Simulation summary

r²SCAN+rVV10 run on BaGeSe3 [P21/c] finished: per-atom electron population of the occupied Ba(5p) states = 6.0, mean energy of the filled barium 5p states measured from the valence band edge = -12.36 eV, per-atom electron population of the occupied Ge(4s) states = 1.3, mean energy of the filled germanium 4s states measured from the valence band edge = -9.30 eV, per-atom electron population of the occupied Ge(4p) states = 2.3, per-atom electron population of the occupied Se(4p) states = 4.7
r2SCAN run on Y2NiP2 [P63/mmc] finished: absorption cross section per unit volume of a small sphere in water from 400 to 700 nm = 15 μm²/μm³, absorption cross section per unit volume of a small sphere in water from 700 to 1350 nm = 6.4 μm²/μm³